Computed values

Within LDA, Al3Cu3Ag2 (No. 155) is found to have an energy of formation of -0.09 eV/atom.
Within r2SCAN+SOC, ordered K0.8Li0.2I (No. 166) (remark: doubtful: it includes the strain energy of another functional's geometry) is found to have an energy of formation of -1.72 eV/atom.